{"compound": "Fe-Zn-Sn compound Fe6ZnSn", "space_group": "P2/m", "method": "TPSS", "net moment [μB/atom]": 1.88}